r2SCAN+rVV10 gives the reaction AlEt3 → AlEt2* + Et* (AlEt3 = triethylaluminium) at a full inhibitor layer of aniline (bound by aniline → C6H6N* + ½ H2; 2.7 per nm²), less one molecule per cell, on bare W(110) (1.48 nm² cell) a reacting Al-C distance at the transition state of 2.41 Å, a reacting Al-W distance at the transition state of 2.81 Å and a reacting C-W distance at the transition state of 3.24 Å.